DFT (LDA) predicts that a neutral V_In center in CuGa₂InO₄ in C2/m (32-atom cell) has a density of states within about 0.4 eV of the Fermi energy of 0.100 states/eV per atom.
EAM (force field) predicts that TaMo2W6 in Imm2 has a speed of sound (shear waves, polycrystal) of 2.830 km s⁻¹ and a Debye characteristic temperature from elastic data of 372.7 K.
r²SCAN+D3(BJ) predicts that a two-dimensional structure of BiI₂S₂Sb in Pmn2₁ (2 layers) (remark: doubtful) has a directionally averaged hole effective mass (harmonic mean) of 0.774 m0.
BEEF-vdW gives C₃MnSc₃(001) surface in Cmcm (11.7 Å film) (remark: doubtful: it includes the strain energy of another functional's geometry) a surface energy per unit area of 1.38 J/m².
PBEsol+DMFT gives Bi substituting for Nb in NbRu2Al in Fm-3m (25% Bi) a maximum PM-phase persistent d-shell moment of 0.047 μB and a largest instantaneous d-shell magnetic moment of 1.645 μB.
r²SCAN+rVV10 gives a two-dimensional structure of Ga₂SeTe in C2/m (3 layers) a directionally averaged hole effective mass (harmonic mean) of 2.428 m0.
TM gives a neutral V_O center (site 1 of 2) in Cl₇Mo₂O₂Tl in P1̄ (24-atom cell) (remark: doubtful: the moment doesn't fit the electron count, so bands are partly filled on this k-mesh) a net spin magnetization integrated over the cell of 4.924 μB and a largest single-site spin moment (m_max) of 2.277 μB.
optB88-vdW predicts that As substituting for Sn in LaScNi2Sn2 in P-3m1 (12.5% As) has a density of states within about 0.4 eV of the Fermi energy of 0.609 states/eV per atom.
r²SCAN+D4 gives Bi4SeTe5 in P2/m an onset energy of strong light absorption (abs. coeff. 10/μm) of 1.382 eV, a reflectance at 589 nm of 61.08 %, a real refractive index (589 nm) of 6.223, a real refractive index (193 nm) of 1.077 and an extinction coefficient at 193 nm of 1.054.
DFT-r2SCAN gives Mn₆Nb₇(101̄1) surface in R3̄m (4.2 Å film) a density of states within about 0.2 eV of the Fermi energy of 0.821 states/eV per atom, a spin polarization P close to the Fermi level of -5.64 % and a largest single-site spin moment (m_max) of 3.825 μB.
HISS predicts that the (100) surface of GdCuO3 in Pnma (12.5 Å film) has a computed band gap of 2.02 eV.
DFT-PBEsol gives Cu₄GeSi in Imma a ΔH_f of 0.01 eV per atom.